Q: What does DFT (PBEsol) give for a (001) film of Pd6NiAl2 (about 12 Å thick ({110} on the underlying tetragonal axes), with In for the outermost Al)?
A: The DOS within ~0.2 eV of E_F is 0.648 states/eV per atom.

Task: estimate the r2SCAN+SOC result for Zr4C2PSe (P-6m2).
Answer: DOS within ~0.4 eV of E_F 0.333 states/eV per atom

Q: What does HSE06 hybrid DFT give for Ir incorporated on the As sublattice in Cu3AsS4 (Pmn2_1) (1 in 4) (remark: doubtful: the cell isn't fully relaxed)?
A: The calculated max. energy gap near E_F is 1.032 eV and the calculated HOMO-LUMO energy gap ΔE_HL is 1.032 eV.
In the lab, undoped Cu3AsS4 (enargite, Pmn21) shows a band gap of 1.3 eV.

Task: estimate the r2SCAN+rVV10 result for the (11-20) surface plane of Sc2CS (P6_3/mmc) (8.5 Å film).
Answer: E_surf 2.04 J m-2

Q: What does SCAN+rVV10 give for Ga incorporated on the Al sublattice (next to 1 Ag, 6 Al and 5 Cu) in Ag3Cu2Al5 (Cm) (1 in 15)?
A: The DOS within ~0.4 eV of E_F is 0.253 states/eV per atom.

Q: What does mTASK give for KBaSb (P63/mmc)?
A: The m_e* is 0.45 m0.

Task: estimate the DFT (PBEsol) result for Sr8Mg (I4/mmm).
Answer: volume per atom 47.7 Å^3/atom

Task: estimate the DFT (PBEsol) result for CaScNi2Al4 (Amm2).
Answer: DOS within ~0.4 eV of E_F 0.494 states/eV per atom

Task: estimate the DFT (PBEsol) result for a (010) surface slab of Pt5In (about 8 Å thick ({110} on the underlying cubic axes), with Au for the outermost Pt).
Answer: DOS within ~0.2 eV of E_F 0.662 states/eV per atom

Task: estimate the PBEsol+DMFT result for a (111) surface slab of platinum (Pt) (about 9 Å thick, with Pd for the outermost Pt).
Answer: largest paramagnetic-state d-shell local moment at long times 0.095 μ_B, max. d-shell μ_inst 0.700 μ_B and quasiparticle mass enhancement 1/Z 1.084

Q: What does DFT (PBEsol) give for Ta substituting for Hf in Hf2AsP (R-3m) (1 in 32)?
A: The substitution energy E_sub is 1.47 eV.

Task: estimate the DFT (PBEsol) result for Mg substituting for Al (site 3 of 3) in Ga5Al3N6P2 (Cm) (1 in 6).
Answer: substitution energy E_sub 0.91 eV

Q: What does DFT (PBEsol) give for the (11-20) surface of ScSe (P63/mmc) (7.5 Å film)?
A: The DOS within ~0.4 eV of E_F is 0.835 states/eV per atom.

Task: estimate the r2SCAN meta-GGA result for the (110) surface plane of La2InGe (Amm2) (9.4 Å film).
Answer: calculated energy gap 0.00 eV

Q: What does HSEsol give for the (001) surface plane of indium tantalate (InTaO4) (C2/m) (6.6 Å film)?
A: The electron affinity χ is 5.54 eV.

Q: What does r2SCAN meta-GGA give for CaAl2Se4 (I422)?
A: The volume per atom is 25.4 Å^3/atom.

Task: estimate the r2SCAN meta-GGA result for Cd incorporated on the Mg sublattice (8-fold site) in Mg5Au3 (P6_3/mcm) (1 in 20).
Answer: cell length a 7.956 Å, c-axis lattice parameter 5.617 Å, average nearest-neighbor distance at the 8-coordinate dopant site 2.865 Å and volumetric strain based on volume per atom 0.281 %

Task: estimate the DFT (PBEsol) result for a neutral Cd vacancy (site 5 of 6) in Cd6SSe4Te (Cm) (36-atom cell, from the pure elements).
Answer: E_form 3.05 eV

Task: estimate the SOGGA result for As incorporated on the In sublattice in indium antimonide (InSb) (P3m1) (1 in 18) (remark: doubtful).
Answer: net μ_spin per cell 0.215 μ_B and maximum local spin moment 0.016 μ_B

Task: estimate the DFT (PBEsol) result for Co incorporated on the Fe sublattice (next to 8 Al) in Fe4GaAl3 (Pmmm) (1 in 16).
Answer: DOS within ~0.4 eV of E_F 1.044 states/eV per atom, spin polarisation near the Fermi level -55.35 %, net μ_spin per cell 10.09 μ_B and maximum local spin moment 1.001 μ_B

Q: What does r2SCAN meta-GGA give for the (010) surface plane of VWGeSi3 (Amm2) (6.8 Å film) (remark: doubtful)?
A: The WF is 4.23 eV.

Task: estimate the HISS result for the (100) surface plane of Bi2Te2Se (P2_1/m) (12.3 Å film).
Answer: calculated energy gap 0.99 eV
Experiment gives Bi2Te2Se (R-3m) a band gap of 0.3 eV (n-type).

Q: What does vdW-DF3-opt2 give for the (101) surface plane of WPtAu (P4/nmm) (8.1 Å film)?
A: The WF is 5.35 eV.

Q: What does DFT (PBEsol) give for Cd2HgSe3 (R3)?
A: The calculated HOMO-LUMO energy gap ΔE_HL is 0.000 eV.

Q: What does MACE-MPA-0 (machine-learned potential) give for Ca2MgCoRh (C2/c)?
A: The Debye temperature from elastic constants is 258.0 K.

Task: estimate the MS-B86bl result for the (11-20) surface plane of CuAl3 (R-3m) (4.2 Å film) (remark: doubtful: it includes the strain energy of another functional's geometry).
Answer: E_surf 1.16 J m-2

Task: estimate the HSE06+D3(BJ) result for a free-standing 2D crystal of Hf4PtS10 (C2/m) (1 layer).
Answer: calculated lowest direct band-gap energy E_dir 2.067 eV

Q: What does BEEF-vdW give for the (101) surface plane of V5Pt4Ni (P4/mmm) (10.5 Å film)?
A: The calculated energy gap is 0.00 eV.

Q: What does HISS give for a free-standing 2D crystal of PtV2Se6 (C2/m) (2 layers)?
A: The net spin moment is 0.28 Bohr magnetons per atom.

Task: estimate the OFR2 result for W5TaMo3 (Imm2) (remark: doubtful: it includes the strain energy of another functional's geometry).
Answer: mixing energy relative to W5Mo4 and W5Ta4 in the I4/mmm structure -36.53 meV/atom

Task: estimate the r2SCAN meta-GGA result for Pt incorporated on the Pd sublattice (6-fold site) in La6Pd13Zn4 (Im-3m) (1 in 26).
Answer: DOS within ~0.4 eV of E_F 0.383 states/eV per atom

Task: estimate the HSE06 hybrid DFT result for a neutral In vacancy (site 1 of 2) in In3Ga2N5 (Imm2) (30-atom cell).
Answer: mean outward NN displacement Δr around the defect 0.193 Å and greatest distance moved by any host atom 0.354 Å